Computed values

Q: What does DFT-r2SCAN give for Au2CuSn3 (space group P312, #149)?
A: The a-axis length is 7.446 Å and the cell parameter along the c axis is 5.400 Å.

Q: What does DFT-r2SCAN give for Zn substituting for Ga (site 4 of 4) in Ga4AlP4Sb (space group Cm) (1 in 12)?
A: The a-axis length is 13.15 Å, the cell parameter along the b axis is 3.896 Å, the cell parameter along the c axis is 9.727 Å, the mean dopant–neighbour distance over the 4 closest atoms is 2.380 Å and the volume change per atom is -0.360 %.

Task: estimate the r2SCAN+D3(BJ) result for MgSn2O3 (space group Pmmn, #59).
Answer: a-axis length 3.782 Å, cell parameter along the b axis 11.37 Å and cell parameter along the c axis 4.760 Å

Q: What does r2SCAN+rVV10 give for Sc substituting for Sb (site 1 of 2) in hexagonal GeSb4Te7 (space group P-3m1) (1 in 12)?
A: The a-axis length is 4.265 Å, the cell parameter along the c axis is 24.02 Å, the mean dopant–neighbour distance over the 6 closest atoms is 2.966 Å and the volume change per atom is 0.254 %.

Task: estimate the DFT-r2SCAN result for a cobalt dopant on a copper site (CoCu) in CuMoO4-III (space group P-1, #2) (1 of 4 replaced) (remark: not the ground state).
Answer: a-axis length 4.681 Å, cell parameter along the b axis 4.879 Å, cell parameter along the c axis 5.791 Å, mean dopant–neighbour distance over the 4 closest atoms 2.000 Å and volume change per atom -1.682 %

Task: estimate the r2SCAN+D3(BJ) result for In6SSe8 (space group Cm, #8).
Answer: a-axis length 6.949 Å, cell parameter along the b axis 3.916 Å and cell parameter along the c axis 28.58 Å

Q: What does DFT-r2SCAN give for ZrSn3S6Te2 (space group Cm, #8)?
A: The a-axis length is 13.28 Å, the cell parameter along the b axis is 7.962 Å and the cell parameter along the c axis is 13.06 Å.

Q: What does DFT-r2SCAN give for Zn4STe3 (space group R3m, #160)?
A: The a-axis length is 4.208 Å and the cell parameter along the c axis is 41.10 Å.

Q: What does DFT-r2SCAN give for Zn2STe (space group Cm)?
A: The a-axis length is 7.052 Å, the cell parameter along the b axis is 4.071 Å and the cell parameter along the c axis is 20.15 Å.

Task: estimate the DFT-r2SCAN result for a cadmium dopant on an indium site (CdIn) in Mg6LaIn2 (space group P4/mmm, #123) (1 of 8 replaced).
Answer: a-axis length 4.626 Å, cell parameter along the c axis 10.42 Å, mean dopant–neighbour distance over the 5 closest atoms 2.803 Å and volume change per atom -0.272 %

Q: What does DFT-r2SCAN give for a tin dopant on a vanadium site (Sn(V)) in CaV2O6 (space group C2/m, #12) (1 of 6 replaced) (remark: doubtful)?
A: The a-axis length is 10.15 Å and the volume change per atom is 2.858 %.

Task: estimate the DFT-r2SCAN result for Hf3Zr3CoSb2 (space group P-62m).
Answer: a-axis length 7.749 Å and cell parameter along the c axis 3.608 Å

Q: What does DFT-r2SCAN give for SrPtCuZn (space group R3m, #160)?
A: The a-axis length is 4.338 Å and the cell parameter along the c axis is 15.79 Å.

Q: What does DFT-r2SCAN give for an iron dopant on a copper site (Fe(Cu)) in V5Cu (space group C2/m, #12) (1 of 4 replaced)?
A: The a-axis length is 4.216 Å, the cell parameter along the b axis is 12.18 Å, the cell parameter along the c axis is 3.004 Å, the mean dopant–neighbour distance over the 14 closest atoms is 2.701 Å and the volume change per atom is -0.836 %.

Task: estimate the DFT-r2SCAN result for a niobium dopant on a germanium site (NbGe) in MnGaGe (space group P4/nmm, #129) (1 of 8 replaced).
Answer: a-axis length 4.087 Å, cell parameter along the c axis 5.876 Å, mean dopant–neighbour distance over the 9 closest atoms 2.718 Å and volume change per atom 2.614 %

Task: estimate the DFT-r2SCAN result for a tellurium dopant on a chlorine site (TeCl) (next to 6 Cs) in Cs3Ag2Cl3Br2 (space group Fmmm, #69) (1 of 9 replaced).
Answer: a-axis length 7.405 Å, cell parameter along the b axis 7.410 Å, cell parameter along the c axis 27.57 Å, mean dopant–neighbour distance over the 6 closest atoms 3.861 Å and volume change per atom 1.551 %